r2SCAN predicts that the Mössbauer hyperfine parameters of 197Au in HfZr2Ni2AuZn3 (No. 38) has a Mössbauer quadrupole splitting of gold of 1.80 mm/s, a principal component of the electric field gradient at the gold site of 16.9 ×10²¹ V/m² and an Au-site field-gradient asymmetry parameter of 0.10.
r2SCAN gives Mg3Au2Zn (P4/mmm) a principal component of the electric field gradient at the gold site of -2.96 ×10²¹ V/m², an Au-site field-gradient asymmetry parameter of 0.00, an abs(C_Q) for Au of 39.1 MHz and a max. NQR freq. (Au) of 19.6 MHz.
r2SCAN+rVV10 with HSE06 band edges predicts that O-site Cl (Cl_O) in Hg2GeO4 (No. 70) (atomic chemical potentials pinned by the products of host decomposition) has an E_f(q = +1, E_F = E_VBM) of -0.15 eV.
r2SCAN+rVV10 gives the 197Au Mössbauer spectrum of Rb2AuF (Pnma) a Mössbauer quadrupole splitting of gold of -0.26 mm/s, a principal component of the electric field gradient at the gold site of -2.46 ×10²¹ V/m² and an Au-site field-gradient asymmetry parameter of 0.21.